First-principles data

rev-vdW-DF2 gives Cl-precovered Mo(110) (8.9 Cl per nm²) with adsorbed CH₃O (periodic surface cell of 1.12 square nanometres) (remark: the layer rearranges into a higher form than its reference, and a lower one may exist) a nearest surface Mo distance from adsorbate O of 2.14 Å, an internal C-H bond length of the adsorbate of 1.10 Å and an internal C-O bond length of the adsorbate of 1.45 Å.